Crystal & Space group & System & Functional & Remark & Result \\
\hline
aluminum antimonide AlSb & - & B in an interstitial position ($\mathrm{B_{i}}$), dopant-favourable growth limit, μ_B − μ_B(elemental) = 0 eV & r2SCAN+rVV10 with HSE06 band edges & a lower state may be missing; not checked against measurements & defect formation energy at the valence band maximum (q = -2) 6.86 eV; defect formation energy at the valence band maximum (q = -3) 8.71 eV \\
a Si vacancy with added 2 H near the interface of pseudomorphic Si0.75Ge0.25 on Si(001) & - & 3.4 Å into the Si from interface 1 & HSE & one site in one model; one charge is only metastable; this method missed its lab check & thermodynamic charge transition level ε(+2/+1) referenced to the Si$_{0.75}$Ge$_{0.25}$ valence band maximum -0.34 eV; thermodynamic charge transition level ε(+1/0) referenced to the Si$_{0.75}$Ge$_{0.25}$ valence band maximum -0.26 eV; thermodynamic charge transition level ε(-1/-2) referenced to the Si$_{0.75}$Ge$_{0.25}$ valence band maximum 1.04 eV \\
H at the Σ5 (310)[001] symmetric tilt grain boundary in fcc Al & - & one solute atom per 1.01 nm² & r²SCAN & not checked against measurements & free surface segregation energy E$_{seg}$ (bulk Al interstitial reference, most stable site on either fracture surface, exothermic negative) -0.92 eV \\
Al(C$_{2}$H$_{5}$) adsorbed on the ZrAl$_{3}$(110) surface, D0₂₃ structure, Al-terminated & - & - & RPBE//rev-vdW-DF2 & the same calculation in rev-vdW-DF2 missed its lab check & formation energy E$_{f}$ with respect to solid aluminum and gaseous CH$_{4}$ and H$_{2}$ 1.27 eV \\
amorphous In-Ga-Zn-O (In:Ga:Zn = 2:3:1) & - & O atom (bonded to 2 In, 1 Ga and 1 Zn; 3.04 Å from the defect) at an O vacancy holding one H (charge -1; as H on metal; the missing O was bonded to 2 In, 1 Ga and 1 Zn; nearest metals In at 1.7 Å, Zn at 2.2 Å, Ga at 2.3 Å, In at 3.1 Å and Ga at 3.4 Å) & r²SCAN & such values missed their lab check; a learned potential made the glass; it may ionize in a larger cell; metals trap two of the electrons, and in HSE06 such forms are almost never as stable as charge +1 & oxygen-17 quadrupolar coupling C_Q -2.90 MHz; η (EFG) 0.50 \\
wurtzite BeO & - & vacancy on the O sublattice (VO), N↑ − N↓ equivalent to 0 μB at q = 0 and 1 μB at q = -1 & DD-r2SCAN & one charge is never the lowest (negative U); the carrier changes its orbital on the way; from an extrapolated curve; such barriers missed their lab check, and real ones can be far lower & classical electron capture barrier at charge 0 from the configuration coordinate diagram 0.01 eV \\
niobium arsenide NbAs & I4$_{1}$md & unsupported (001) film with a thickness of 2.95 nm, made, 20 atomic planes, different top and bottom terminations (top: Nb), ordered array of 8.3 N adatoms per nm² on the upper surface, at 300 K, current flow in the poorer-conducting in-plane ⟨100⟩ direction & RPBE on rescaled r2SCAN geometries & not checked against measurements & width-normalised Sharvin conductance G$_{Sh}$/W 7.35 G₀/nm; Sharvin conductance per unit area 0.192 ×10¹⁵ S/m²; ballistic conductance per area normalized to the bulk value 3.59; conductivity relative to bulk at the same constant relaxation time 2.93; ballistic conductance relative to the clean film along the same crystal direction 0.964 \\
hydroxylated hexagonal La2O3(0001), with 10.0 OH per nm² & - & reaction O-H* + HfCp(NMe2)3 → O-Hf(C5H5)(NMe2)2* + HNMe2 (first ligand exchange), slab area 1.20 nm² per cell & RPBE//r2SCAN+rVV10 & not checked against measurements; includes a rearrangement of the surface & energy of adsorption of the unreacted species (exothermic taken as negative) 1.37 eV \\
Hf$_{0.5}$Zr$_{0.5}$O$_{2}$/SiO$_{2}$ gate stack on Si(001) & - & O atom (bonded to 2 Si at 1.63 Å with an angle of 167°; 4.5 Å from the defect's centre; 0.1 Å into the Si from the Si/SiO2 interface at the channel's lower face) at an O vacancy (charge 0; 1.7 Å into the amorphous SiO2 from the SiO2/Hf0.5Zr0.5O2 interface nearest the channel's lower face) in a stack & PBEsol ΔSCF on HSE06 geometries & atoms' shifts narrowly missed their lab check; one small model of the interface; includes this model's interface dipole & ΔBE of O 1s (reference: mean line inside the a-SiO$_{2}$ on top of the channel, defect absent) -0.98 eV; initial-state part of the O 1s CLS referenced to the defect-free amorphous SiO$_{2}$ mean line on the channel's upper face 0.04 eV; final-state (screening) part of the O 1s shift relative to the mean line inside the amorphous SiO$_{2}$ on the channel's upper face without the defect -1.02 eV \\
beta-Ga2O3 & C2/m & Fe on Ga's site next to In on Ga's site, charge 0, spin 5/2, on the Ga site with 6 O at a mean 2.00 Å and the Ga site with 6 O at a mean 2.00 Å, about C1 symmetry, nucleus: O with 2 Ga at 1.83 to 1.94 Å and 1 Fe at 1.95 Å, 1.95 Å from the atom with the most spin & r2SCAN on HSE06 geometries & in a test radical the isotropic part was over 25% off the all-electron value & isotropic ¹⁷O hyperfine constant A$_{iso}$ -15.9 MHz; ¹⁷O anisotropic hfi parameter (A∥ − a)/2 -2.59 MHz \\
antipolar orthorhombic (Pbca) Hf$_{0.5}$Zr$_{0.5}$O$_{2}$ doped with 6.25 cat.% Sr, charge-compensated by oxygen vacancies on 3.12% of the O sites & - & in-plane cell vectors of the polar phase's (001) plane scaled by -2% biaxial strain, own orientation of lowest energy, one special quasi-random Hf$_{15}$Zr$_{15}$Sr$_{2}$O$_{62}$ cell & r²SCAN & not checked against measurements & energy relative to the polar orthorhombic Pca2_1 film -48.7 meV per formula unit \\
the gas-phase ligand exchange Pt(CH3)3Cp + SiH3N(CH3)2 → Pt(N(CH3)2)(CH3)2Cp + SiH3CH3 & - & - & ωB97M-V//ωB97X-D3(BJ) & not checked against measurements & enthalpy of reaction at 298 K 71.4 kJ/mol; Gibbs free energy of reaction at 100 °C and 1 bar 89.7 kJ/mol; Gibbs free energy of reaction at 200 °C and 1 bar 93.8 kJ/mol; Gibbs free energy of reaction at 300 °C and 1 bar 97.7 kJ/mol; Gibbs free energy of reaction at 400 °C and 1 bar 101.4 kJ/mol \\